DFT results

## strontium hafnium ruthenium oxide Sr₂HfRuO₆ (C2/m, #12), silver atom occupying a strontium lattice site, substitution level 1/8
PBE results
substitution energy: 5.78 eV

## HfTiSi₂C₄ (P3m1, #156), (112̄0) facet, 8.1 Å thin film
PBE results
surface energy: 1.45 J/m²

## Y-Ag-Hg-In compound Y₄AgHg₂In (R3̄m, #166), (112̄0) facet, 10.3 Å thin film
PBEsol results
work function: 3.60 eV

## PtCoOSe (R3m, #160), (112̄0) facet, 7.9 Å thin film
revPBE results
density of states within about 0.2 eV of the Fermi level: 0.687 states/eV per atom

## SnSiO4 (Pmn21), (100) surface, 8.9 Å film
PBEsol+D3(BJ) results
remark: doubtful: it includes the strain energy of another functional's geometry
surface energy: 1.81 J/m²

## sphalerite (ZnS), neutral zinc vacancy defect, 32-atom supercell, Zn-rich conditions
PBEsol results
defect formation energy: 4.08 eV

## Ge3SiO8 (Pmmm)
r2SCAN results
lattice constant a: 2.827 Å
lattice constant b: 6.147 Å
lattice constant c: 6.183 Å

## rhodium telluride Rh₃Te₄ (C2/m, #12), (001) facet, 11.8 Å thin film
PBEsol results
surface energy: 1.15 J/m²